Simulation summary

We ran AM05 on iron diantimonide (I4/mcm) and found that its DOS near E_F (about ±0.2 eV) is 0.988 states/eV per atom, its spin polarization near E_F is -43.81 % and its largest atomic spin magnetic moment is 1.877 μB.
When InPd2 (Fd-3m) is calculated with N12-SX, the DOS near E_F (about ±0.2 eV) is 0.491 states/eV per atom.